{"compound": "Fe6 Ga6 Zr1", "space_group": "Immm, No. 71", "method": "DFT-LDA", "magnetic moment [μB/atom]": 0.72}
{"compound": "O8 V1 Zr3", "space_group": "Pm-3m, No. 221", "system": "at a pressure of 4 GPa", "method": "GGA-PBEsol", "magnetic moment [μB/atom]": 0.08}